Calculated properties

[r²SCAN+rVV10] α-cristobalite SiO2(101) with 4.9 single silanols per nm², C atom (in a molecule with no bond to the surface; bonded to 3 H and C; one of 3 alike) of intact adsorbed (2,4-dimethylpentadienyl)(ethylcyclopentadienyl)ruthenium, coverage 0.61 per nm²: carbon–hydrogen bond length = 1.09 Å, d(C–C) = 1.50 Å, perpendicular height above the outermost heavy atom of the adsorbate-free substrate = 2.5 Å
[r²SCAN+rVV10] Ru(0001), with a quarter layer of O in hcp hollows (2×2), C atom (bonded to 2 H, C and Si) of intact adsorbed Si(nPr)Cl3, coverage 0.99 per nm² (remark: at best metastable, as a reacted form is lower): carbon–hydrogen bond length = 1.10 Å, d(C–C) = 1.53 Å, carbon–silicon bond length = 1.85 Å, perpendicular height above the outermost heavy atom of the adsorbate-free substrate = 2.5 Å